DFT (r2SCAN) gives a two-dimensional crystal of ordered PbS0.5Se0.5 (strained +2% along both in-plane axes) (remark: doubtful) a directional harmonic mean hole mass ⟨1/mh*⟩⁻¹ of 0.243 m_0.
DFT-PBEsol predicts that a sheet of BiSbTe3 (+3% biaxial strain in its plane) (remark: doubtful) has a directional harmonic mean hole mass ⟨1/mh*⟩⁻¹ of 0.338 m_0.
revPBE predicts that monoclinic Hg2ZnTe3 (space group C2) (remark: doubtful) has a directional harmonic mean hole mass ⟨1/mh*⟩⁻¹ of 0.429 m_0.
DFT-PBEsol gives triclinic ordered Sn0.5Ge0.5Se0.5S1.5 (space group P1) (under uniaxial strain of -1.5% in the [001] direction, other dimensions fixed) (remark: doubtful) a directional harmonic mean hole mass ⟨1/mh*⟩⁻¹ of 0.496 m_0.
DFT (LDA) predicts that monoclinic vanadium oxytrifluoride (space group P21/c) (ε_biax = -1.5% in the (010) plane) has a directional harmonic mean hole mass ⟨1/mh*⟩⁻¹ of 5.958 m_0.
DFT-PBEsol gives monoclinic ordered HfGe0.5Si0.5O4 (space group Pm) a directional harmonic mean hole mass ⟨1/mh*⟩⁻¹ of 1.745 m_0.
DFT (LDA) gives cubic perovskite lead zirconate (remark: doubtful) a directional harmonic mean hole mass ⟨1/mh*⟩⁻¹ of 0.443 m_0.
rVV10 gives tetragonal lead(II) oxide (remark: doubtful) a directional harmonic mean hole mass ⟨1/mh*⟩⁻¹ of 0.430 m_0.